First-principles data

- underdense amorphous InGaZnO$_{4}$ of density 4.75 g/cm³, In atom (bonded to 5 O; 3.89 Å from the defect) at an O vacancy holding two H (charge 0; as two H on metals; the missing O was bonded to 2 In and 1 Ga; nearest metals Ga at 1.7 Å, In at 2.0 Å, In at 2.4 Å, Ga at 3.3 Å and Zn at 3.8 Å): LAK on r²SCAN geometries (remark: such values missed their lab check, which had only other elements; a learned potential made the glass) C_Q (e²qQ/h) of ¹¹⁵In 224 MHz